Relaxed structures from a DFT study of cleavage through a sheet of Sc on Ga sites in the (10-10) plane of GaN (P63mc); wurtzite structure, 1.51 Sc per nm² or 1 per 4 primitive cells of the plane, neutral cell, cut between atomic planes 1.84 Å apart, with Ga and N outermost on both sides

They can include metastable forms, forms that only their symmetry keeps from distorting, and reference structures, such as a clean host or a free molecule. Many lattices were held, and may come from another functional. Learned potentials proposed many of the starting structures, and made any amorphous part.

A slab (31 Ga, 32 N and 1 Sc atoms), relaxed in r2SCAN with the first 16 atoms held:
64
Lattice="6.3748 -5.1918 0 6.3748 5.1918 0 0 0 21.7" pbc="T T F"
N 6.375 -4.552 9.93
Ga 3.187 -2.597 9.93
Ga 6.375 -2.597 9.93
N 3.187 0.64 9.93
N 6.375 0.64 9.93
N 9.562 0.64 9.93
Ga 3.187 2.595 9.93
Ga 6.375 2.595 9.93
N 3.187 -1.956 11.771
N 6.375 -1.956 11.771
N 9.562 -1.956 11.771
Ga 0 -0.001 11.771
Ga 3.187 -0.001 11.771
Ga 6.375 -0.001 11.771
Ga 9.562 -0.001 11.771
N 6.375 3.235 11.771
N 3.188 -1.968 6.282
N 6.375 -1.968 6.282
N 9.563 -1.968 6.282
N 6.375 3.223 6.282
Ga 3.188 -0.172 6.525
Ga 6.374 -0.172 6.525
Ga 9.562 -0.172 6.524
Ga 6.375 5.019 6.524
Ga 4.781 -2.589 7.08
Ga 7.968 -2.589 7.079
Ga 4.781 2.603 7.08
Ga 7.969 2.603 7.079
N 1.594 0.652 7.152
N 4.781 0.651 7.155
N 7.969 0.652 7.152
N 11.156 0.651 7.154
N 4.781 -1.972 9.021
N 7.969 -1.972 9.021
N 4.781 3.22 9.022
N 7.968 3.22 9.021
Ga 1.595 -0.026 9.055
Ga 4.781 -0.027 9.06
Ga 7.968 -0.026 9.055
Ga 11.156 -0.027 9.057
Ga 4.781 -2.634 12.648
Ga 7.967 -2.617 12.648
Ga 4.781 2.57 12.64
Ga 7.97 2.575 12.648
N 1.596 0.627 12.693
N 4.781 0.641 12.651
N 7.967 0.627 12.693
N 11.156 0.613 12.673
N 7.928 -1.933 14.543
N 8.009 3.258 14.543
N 4.781 -2.052 14.565
Ga 1.596 0.014 14.641
Ga 7.966 0.014 14.641
Ga 11.156 -0.01 14.599
N 4.781 3.225 14.555
Sc 4.781 0.025 14.719
Ga 6.381 -2.834 15.192
Ga 9.556 2.358 15.192
Ga 3.152 2.488 15.221
Ga 6.411 2.488 15.221
N 6.362 -4.627 15.442
N 9.575 0.565 15.442
N 3.096 0.713 15.548
N 6.467 0.713 15.548

A periodic cell of the crystal with a sheet of the guest (31 Ga, 32 N and 1 Sc atoms), relaxed in r2SCAN with its height free:
64
Lattice="6.3748 -5.1918 0 6.3748 5.1918 0 0 0 11.0977" pbc="T T T"
N 3.192 -1.957 0.916
N 9.56 -1.957 0.916
Ga 3.188 0.001 0.921
Ga 9.565 0.001 0.921
N 6.376 3.216 0.918
Ga 6.376 5.175 0.929
N 6.376 -1.925 1.038
Ga 6.376 0.013 0.952
Ga 4.779 2.596 1.844
Ga 7.973 2.596 1.844
Ga 4.773 -2.595 1.881
Ga 7.979 -2.595 1.881
N 1.595 0.637 1.852
N 4.773 0.645 1.855
N 7.979 0.645 1.855
N 11.158 0.637 1.852
N 4.772 -1.957 3.716
N 7.98 -1.957 3.716
Ga 1.595 -0.002 3.697
Ga 4.78 -0.002 3.698
Ga 7.973 -0.002 3.698
Ga 11.158 -0.002 3.697
N 4.787 3.235 3.686
N 7.966 3.235 3.686
N 6.376 -4.552 4.622
Ga 6.376 -2.595 4.623
N 3.188 0.638 4.62
N 6.376 0.637 4.617
N 9.565 0.638 4.62
Ga 3.201 2.593 4.616
Ga 6.376 2.595 4.612
Ga 9.551 2.593 4.616
N 3.175 -1.956 6.447
N 9.578 -1.956 6.447
N 6.376 -1.96 6.469
Ga 0.001 0.001 6.467
Ga 3.188 -0.002 6.46
Ga 6.376 -0.001 6.462
Ga 9.565 -0.002 6.46
N 6.376 3.238 6.456
Ga 4.762 -2.595 7.369
Ga 7.991 -2.595 7.369
N 1.597 0.636 7.395
N 4.782 0.646 7.379
N 7.971 0.646 7.379
N 11.155 0.636 7.395
Ga 4.786 2.599 7.382
Ga 7.966 2.599 7.382
N 4.689 -1.92 9.179
N 8.063 -1.92 9.179
Ga 1.596 -0.018 9.24
Ga 4.758 0.02 9.222
Ga 7.994 0.02 9.222
Ga 11.156 -0.018 9.24
N 4.797 3.217 9.232
N 7.955 3.217 9.232
N 6.376 -4.621 10.174
Sc 6.376 -2.55 10.173
N 3.18 0.644 10.175
N 6.376 0.603 10.172
N 9.573 0.644 10.175
Ga 3.21 2.599 10.161
Ga 6.376 2.584 10.168
Ga 9.543 2.599 10.161

A slab (31 Ga, 32 N and 1 Sc atoms), relaxed in r2SCAN with the first 16 atoms held:
64
Lattice="6.3748 -5.1918 0 6.3748 5.1918 0 0 0 21.7" pbc="T T F"
N 6.375 -4.552 9.93
Ga 3.187 -2.597 9.93
Ga 6.375 -2.597 9.93
N 3.187 0.64 9.93
N 6.375 0.64 9.93
N 9.562 0.64 9.93
Ga 3.187 2.595 9.93
Ga 6.375 2.595 9.93
N 3.187 -1.956 11.771
N 6.375 -1.956 11.771
N 9.562 -1.956 11.771
Ga 0 -0.001 11.771
Ga 3.187 -0.001 11.771
Ga 6.375 -0.001 11.771
Ga 9.562 -0.001 11.771
N 6.375 3.235 11.771
N 3.187 -1.965 6.283
N 6.375 -1.965 6.283
N 9.562 -1.965 6.283
N 6.375 3.227 6.282
Ga 3.187 -0.169 6.524
Ga 6.375 -0.17 6.524
Ga 9.562 -0.169 6.524
Ga 6.375 5.022 6.524
Ga 4.781 -2.587 7.079
Ga 7.969 -2.587 7.079
Ga 4.782 2.605 7.078
Ga 7.968 2.605 7.078
N 1.594 0.654 7.154
N 4.781 0.654 7.154
N 7.968 0.654 7.154
N 11.156 0.654 7.154
N 4.781 -1.971 9.022
N 7.969 -1.971 9.022
N 4.782 3.22 9.021
N 7.968 3.22 9.021
Ga 1.594 -0.027 9.056
Ga 4.781 -0.027 9.056
Ga 7.969 -0.027 9.056
Ga 11.156 -0.027 9.056
Ga 4.783 2.586 12.641
Ga 7.967 2.586 12.641
Ga 4.796 -2.627 12.67
Ga 7.954 -2.627 12.67
N 1.592 0.618 12.686
N 4.782 0.637 12.677
N 7.967 0.637 12.677
N 11.158 0.618 12.686
N 4.74 -1.95 14.53
N 8.01 -1.95 14.53
Ga 1.557 0.039 14.628
Ga 4.748 -0.01 14.579
Ga 8.002 -0.01 14.579
Ga 11.192 0.039 14.628
N 4.821 3.25 14.559
N 7.928 3.25 14.559
Ga 3.219 2.425 15.134
Ga 9.53 2.425 15.134
Ga 6.375 2.358 15.184
N 6.375 -4.442 15.42
N 6.375 0.539 15.435
N 3.18 0.631 15.427
N 9.569 0.631 15.427
Sc 6.375 -2.526 15.658
